| Compound | System | Functional | Remark | Result |
|---|---|---|---|---|
| bare Cu(111) | Co atom (in C11H10Co2O5; bonded to 5 C, and to Cu of the surface) of the adsorbed product of the step CCTBA → CO* + C11H10Co2O5* (CCTBA dissociates at its Co-C bond), coverage 1.14 per nm² | PBEsol ΔSCF on r2SCAN+rVV10 geometries | its lab check passed, but had no case like this; its calibration, in a metal, may not carry over; the product may have lower forms; less sure for a transition metal in a compound | core-level Co 2p3/2 binding energy (from the Fermi level, calibrated to one measured line) 779.59 eV |
| clean Co(0001) | surface Co atom (bonded to 9 Co, and to C of the adsorbate; 0.1 Å above the adsorbate-free surface's top heavy atom; one of 3 alike) beside reacted SiMe3(NHSiMe3) (split into C5H16NSi2 (on Co) and CH3 (on Co)), coverage = 0.68/nm2 | RPBE ΔSCF on r2SCAN+rVV10 geometries | its lab check passed, but had no case like this; its calibration, in a metal, may not carry over; other products may be lower; about the mean of a spin-split line | core-level Co 2p3/2 binding energy (from the Fermi level, calibrated to one measured line) 778.17 eV |
| clean c-TaN(100) with a distorted structure | Co atom (bonded to 4 C, and to N and 2 Ta of the surface) of intact adsorbed CoCp2, coverage = 0.65/nm2 | r2SCAN ΔSCF on r2SCAN+rVV10 geometries | its lab check passed, but had no case like this; the thin slab distorts; the surface is metastable, as it has a lower form; partly dissociated, with a bond stretched by over 18%; the slab is probably too thin, so it may be 0.4 eV off; its calibration, in a metal, may not carry over; less sure for a transition metal in a compound | core-level Co 2p3/2 binding energy (from the Fermi level, calibrated to one measured line) 777.98 eV |
| bare β-Si3N4(0001) | Co atom (in C12H9Co2O6; bonded to 5 C and Co; one of 2 alike) of reacted dicobalt hexacarbonyl tert-butylacetylene (split into C12H9Co2O6 (on N and Si) and H (on N)), coverage 0.67 per nm² | HSE06 ΔSCF on r2SCAN+rVV10 geometries | its lab check passed, but had no case like this; the surface is metastable, as it has a lower form; its calibration, in a metal, may not carry over; other products may be lower; less sure for a transition metal in a compound | core-level Co 2p3/2 binding energy (from the vacuum level of the adsorbate-free surface, calibrated to one measured line) 785.90 eV |
| (101) surface of α-cristobalite SiO2 with a single-silanol density of 4.9 nm⁻² | Co atom (in C2CoNO3; bonded to N and 2 C, and to O of the surface) of the adsorbed product of the step Co(CO)3(NO) → Co(CO)2(NO)* + CO, coverage = 0.61/nm2 | PBEsol ΔSCF on r2SCAN+rVV10 geometries | its lab check passed, but had no case like this; its calibration, in a metal, may not carry over; the product may have lower forms; less sure for a transition metal in a compound | core-level Co 2p3/2 binding energy (from the vacuum level of the adsorbate-free surface, calibrated to one measured line) 786.27 eV |